DFT results

| Crystal | Symmetry | Theory | Remark | Result |
|---|---|---|---|---|
| Fe3CoMnNi | P4mm | optB88-vdW | doubtful | mean density of states in a window of roughly ±0.2 eV centred on EF 1.229 states/eV per atom; near-EF spin polarization 14.73 %; maximum local spin moment 2.119 μ_B |
| Zr2Ir3Pt3B2 | P4mm | DFT (PBEsol) | - | mean density of states in a window of roughly ±0.2 eV centred on EF 0.411 states/eV per atom |
| ordered Sn0.375Ge0.625 | Cm | DFT (PBEsol) | - | mean density of states in a window of roughly ±0.2 eV centred on EF 0.109 states/eV per atom |
| Pb2NaSe6I | Fm-3m | DFT (r2SCAN) | - | mean density of states in a window of roughly ±0.2 eV centred on EF 0.809 states/eV per atom |